DFT results

- Fe4Pt5 [I4/mmm]: PBEsol (remark: doubtful: the cell is unstable against strain in DFT) elastic constant C11 223.7 GPa, elastic constant C12 270.1 GPa, elastic constant C13 198.9 GPa, elastic constant C33 305.4 GPa, elastic constant C44 99.89 GPa
- TaPtAl [F-43m]: EAM (force field) elastic constant C11 57.05 GPa, elastic constant C12 98.29 GPa, elastic constant C44 -52.92 GPa
- Cs2HgSnSe4 [I-4]: PET-OMAD-S (machine-learned potential) elastic constant C11 40.50 GPa, elastic constant C12 22.71 GPa, elastic constant C13 12.16 GPa, elastic constant C33 18.20 GPa, elastic constant C44 5.52 GPa
- MgYZn2Hg [I-4m2]: MACE-MPA-0 (machine-learned potential) (remark: doubtful: the cell is unstable against strain in DFT) elastic constant C11 59.12 GPa, elastic constant C12 75.66 GPa, elastic constant C13 47.93 GPa, elastic constant C33 100.7 GPa, elastic constant C44 37.17 GPa
- Ag2TiF6 [P-31m]: PET-MAD-S 1.6+D3(BJ) (machine-learned potential) (remark: doubtful: the cell is unstable against strain in DFT) elastic constant C11 71.39 GPa, elastic constant C12 59.83 GPa, elastic constant C13 67.72 GPa, elastic constant C33 84.56 GPa, elastic constant C44 5.96 GPa
- CaZnSe2 [R-3m]: SevenNet-l3i5 (machine-learned potential) elastic constant C11 78.23 GPa, elastic constant C12 60.12 GPa, elastic constant C13 38.42 GPa, elastic constant C33 114.3 GPa, elastic constant C44 10.80 GPa
- BiSeO [I4/mmm]: MACE-MPA-0 (machine-learned potential) elastic constant C11 118.2 GPa, elastic constant C12 76.70 GPa, elastic constant C13 48.30 GPa, elastic constant C33 127.0 GPa, elastic constant C44 -1.78 GPa
- PdInAgCu [P4mm]: PBEsol (remark: doubtful: the cell is unstable against strain in DFT) elastic constant C11 109.8 GPa, elastic constant C12 127.9 GPa, elastic constant C13 119.2 GPa, elastic constant C33 154.6 GPa, elastic constant C44 42.03 GPa
- ordered Ge1.5Sn1.5C [R3m]: MACE-MPA-0 (machine-learned potential) elastic constant C11 78.36 GPa, elastic constant C12 38.83 GPa, elastic constant C13 18.89 GPa, elastic constant C33 49.45 GPa, elastic constant C44 -0.64 GPa
- InSnSb [F-43m]: HSE06 (remark: doubtful: the cell is unstable against strain in DFT) elastic constant C11 34.95 GPa, elastic constant C12 37.47 GPa, elastic constant C44 -11.28 GPa
- Ca2OTe [I-42d]: PBEsol (remark: doubtful: the cell is unstable against strain in DFT) elastic constant C11 115.3 GPa, elastic constant C12 40.60 GPa, elastic constant C13 32.80 GPa, elastic constant C33 43.90 GPa, elastic constant C44 21.83 GPa
- MoNi3 [Pm-3n]: PET-OMAD-S (machine-learned potential) elastic constant C11 447.2 GPa, elastic constant C12 133.6 GPa, elastic constant C44 -14.18 GPa